DFT results

We ran r2SCAN-D4//ωB97X-D3(BJ) on the gas-phase dissociation TeMe(CF3) → Te(CF3) + CH3 (remark: not checked against measurements) and found that its bond dissociation energy (BDE) at 0 K is 2.16 eV.